Calculated properties

* Mg2Cd2HgSeTe4 in Cm, -2% biaxial strain in the (010) plane: HSE06 longest Mg–X distance (X = first-shell neighbor) 2.787 Å, lattice strain Δd/d0 of the (010) planes 1.895 %
* CaMgTi4O8 in Amm2: r2SCAN DOS near EF (about ±0.4 eV) 0.429 states/eV per atom, highest Γ-point phonon frequency of the simulation cell 599.7 cm-1, excess enthalpy over a mechanical mixture of Cmcm CaTi2O4 and Cmcm MgTi2O4 11.86 meV atom⁻¹
* In2Ga4AlP7 in Imm2, #44: GFN1-xTB (tight binding) average volume per atom 23.1 Å³ per atom
* VAl2F4 in I4/mmm: r2SCAN average volume per atom 17.6 Å³ per atom
* HgIn2PbCl4 in C2/m, #12: r2SCAN calculated smallest direct gap 1.968 eV
* V2RhSi2 in P4/mbm: r2SCAN+D3(BJ)-ATM formation enthalpy -0.60 eV/atom
* Mg2Hg3S4Se in R3m: TASK calculated smallest direct gap 0.984 eV
* Zr2MgAl in Cmmm, #65: WC (remark: doubtful) average Fermi velocity 3.130 10⁵ m/s
* Rb2Li2PtO4 in C2/m, #12: r2SCAN conduction-band effective mass 3.13 mₑ
* SrCaBr2 in R-3m, #166, uniaxially strained by +3% along [1-100]: PET-OMat-S (machine-learned potential) frequency of the lowest Γ-point optical mode (negative values denote imaginary frequencies) 31.19 cm-1
* MoNi2Al in P63/mmc: HSE06 calculated band gap 0.00 eV
* CaZn2AlGa in F222: PET-OMAD-S (machine-learned potential) highest Γ-point phonon frequency of the simulation cell 272.2 cm-1, excess enthalpy over a mechanical mixture of I4/mmm CaZn2Al2 and I4/mmm CaZn2Ga2 -3.780 meV atom⁻¹